{"compound": "downeyite (SeO2)", "system": "-3.6% uniaxial deformation along [100]", "method": "r²SCAN+D3(BJ)", "computed band gap [eV]": 3.9}
{"compound": "LuTiZr6", "space_group": "P-6m2", "method": "PBEsol+DMFT", "largest lasting moment of a d shell in the paramagnet [μB]": 0.168, "largest instantaneous moment of a d shell [μB]": 1.645, "mass enhancement of the quasiparticles": 1.048}
{"compound": "BeHg5S4Te2", "space_group": "P3m1, #156", "method": "r2SCAN", "formation energy [eV/atom]": -0.2}
{"compound": "KScIn2Br6", "space_group": "R3, #146", "system": "pressure: 6 GPa", "method": "GW (G0W0@PBEsol)", "computed band gap [eV]": 3.8}
{"compound": "Mg2ScBiO6", "space_group": "R3, #146", "method": "MS0", "mean electron effective mass [m_e]": 0.56}
{"compound": "Ca2VInAl2S8", "space_group": "P-42m", "method": "r2SCAN", "bulk modulus [GPa]": 41}
{"compound": "Hf4AlC2Se", "space_group": "P-6m2, #187", "system": "(0001) biaxial strain, ε = +1.5%", "method": "r2SCAN", "lattice constant a [Å]": 3.395, "lattice constant c [Å]": 13.23, "density [g/cm³]": 10.62, "mean distance to the nearest neighbour [Å]": 2.440, "shortest distance from Se to its first shell of neighbours [Å]": 2.752, "longest distance from Se to its first shell of neighbours [Å]": 2.752}
{"compound": "TaMnPd6", "space_group": "P4/mmm, #123", "method": "OFR2", "formation energy [eV/atom]": -0.4}
{"compound": "TiNb4C4", "space_group": "I4/m", "system": "+2% uniaxial strain along [110], other dimensions held", "method": "optB86b-vdW", "density of states within about 0.2 eV of the Fermi level [states/eV per atom]": 0.488}
{"compound": "Mn2Fe3Co2", "space_group": "I4mm, #107", "method": "PBEsol", "remark": "doubtful", "density of states within about 0.2 eV of the Fermi level [states/eV per atom]": 1.199, "spin polarisation near the Fermi level [%]": -25.17, "largest spin moment on one atom [μB]": 2.254}
{"compound": "NaFe2BiO6", "space_group": "R3", "system": "spins ferromagnetic", "method": "r2SCAN", "formation energy [eV/atom]": -1.5}
{"compound": "HfZrTi6Mn4", "space_group": "I4/mmm, #139", "method": "r2SCAN", "lattice constant a [Å]": 4.260, "lattice constant c [Å]": 20.30, "density [g/cm³]": 7.001, "mean distance to the nearest neighbour [Å]": 2.610, "shortest distance from Mn to its first shell of neighbours [Å]": 2.508, "longest distance from Mn to its first shell of neighbours [Å]": 2.618}
{"compound": "HfPd2O6", "space_group": "P-31m, #162", "method": "LDA", "elastic Debye temperature [K]": 517.1}
{"compound": "Rb2TeCl4Br2", "space_group": "I4/mmm, #139", "system": "+0.8% uniaxial deformation along [110]", "method": "PBEsol", "hole mass (harmonic mean over directions) [m_e]": 1.224, "energy relative to the unstrained cell [meV/atom]": -0.042, "uniaxial stress, positive in tension [GPa]": 0.116}
{"compound": "NbMoTi4Si2C8", "space_group": "Pm, #6", "method": "PBEsol", "formation energy [eV/atom]": 0.0}
{"compound": "SnVS2Se2", "space_group": "P-6m2, #187", "method": "HSE06", "remark": "doubtful: it includes the strain energy of another functional's geometry", "formation energy [eV/atom]": -0.4}